Calculated properties

According to r²SCAN+rVV10, a Cl atom (bonded to 3 Pt of the surface) of the adsorbed product of the step MoO2Cl2 → MoO2Cl* + Cl* on clean Pt(111) surface (at a coverage of 0.94/nm²) (remark: the program warned about the relaxation's electronic state; the product may have lower forms) has a shortest bond length Cl-Pt (to the surface) of 2.46 Å, a longest bond length Cl-Pt (to the surface) of 2.48 Å and a height above the adsorbate-free surface's top heavy atom of 1.8 Å.

At the r²SCAN with semicore states level, an O atom (bonded to 1 In, 1 Ga and 2 Zn at 1.85 to 2.11 Å) in amorphous 1:1:4 indium-gallium-zinc oxide (melt-quench model no. 1, without defects) (remark: such values missed their lab check; a learned potential made the glass) shows a quadrupole coupling C_Q of ¹⁷O of 2.24 MHz.

According to r²SCAN+rVV10, a surface W atom (bonded to 10 W, and to Br of the adsorbate; level with the adsorbate-free surface's top heavy atom; one of 2 alike) beside reacted HBr (split into Br (on W) and H (on W)) on clean W(110) surface (at a coverage of 0.88/nm²) (remark: other products may be lower) has a shortest bond length W-W of 2.68 Å, a longest bond length W-W of 3.20 Å and a bond length W-Br (to the adsorbate) of 2.72 Å.

At the r²SCAN level, interstitial B at the Σ11 (113)[1-10] symmetric tilt grain boundary in L12 Al3Sc (best interstitial site found, one segregated atom per 1.11 nm² of boundary plane) (remark: not checked against measurements) shows a segregation energy from an interstitial site in bulk Al3Sc (negative if bound) of -1.52 eV.